Calculations on the Zn vacancy next to Si incorporated on the Zn sublattice in wurtzite ZnO (in its lowest form at each charge) with HSEsol (remark: not checked against measurements) yield a relaxation volume in charge state +2 with the Fermi level at the valence band maximum of 2.9 Å³, a relaxation volume for q = +2, EF at the CBM of 7.6 Å³, a linear strain dependence of the formation energy under in-plane biaxial tension on (001), defect charge +2, Fermi level pinned at the valence band edge of -3 meV/%, a dE_f/dε for uniaxial stress ∥ [100] (ε > 0 in tension, q = +2, EF = E_VBM, min. over orientations) of -11 meV/% and a maximum strain derivative of the defect formation energy over orientations, uniaxial tension along [100], charge state +2, Fermi level at the VBM of 4 meV/%.
With DFT-LDA, we obtain for Hf0.5Zr0.5O2:(Sc,Ta) in the polar Pca2₁ phase, on 3.12% and 3.12% of cation sites respectively (stress-free, one quasi-random Hf15Zr15ScTaO64 cell, uniform polarization reversal with the polar and spacer layers swapping roles) (remark: not checked against measurements) an E_reversed − E_initial (dopants fixed in place) of -0.2 meV per formula unit and a spontaneous polarisation along c, taken as half the switched charge of 56.7 μC cm⁻².
With rev-vdW-DF2, we obtain for cyclo-CH2CH2CH2CHCH adsorbed on the Al/Rh-terminated RhAl(110) surface a shortest interfacial C–Rh bond, adsorbate C to surface Rh of 2.27 Å and a longest C–C bond in the adsorbed species of 1.53 Å.
Calculations on an ordered monolayer of the alkene C12H7F17 (Si-H* + R-CH=CH2 → Si-CH2CH2R*, R = 1H,1H,2H,2H-perfluorodecyl) on (111) face of Si with one Si–H bond per top-layer atom (2.61 molecules per nm², 1 per cell) with optB88-vdW on rev-vdW-DF2 geometries (remark: not checked against measurements) yield an energy of reaction per attached molecule starting from the unfunctionalised substrate and the gas (negative if downhill) of -2.47 eV.